Ga1 N1, Ga-site Fe, charge -1, spin 2, about Cs symmetry, nucleus: Ga with 4 N at 1.90 to 1.96 Å, 3.18 Å from the atom with the most spin, mean of 2 alike
functional: r2SCAN on HSE06 geometries
nuclear quadrupole coupling constant (NQCC) of gallium-69: -12.3 MHz
Voronoi atomic spin population ρ: 0.007 electrons